Calculated properties

When a C dangling bond (backed by three Si, a C adatom on the hollow site) near the interface of SiO2 on the polar faces of 4H-SiC (model 3) (depth 0.4 Å in a-SiO₂ from interface 1, on Si-face 4H-SiC (0001)) is calculated with HISS (remark: one site in one model; shallow levels aren't counted), the q(EF = E_VBM), 4H-SiC is 1 e and the defect charge state with the Fermi level at the conduction band edge of 4H-SiC is -1 e.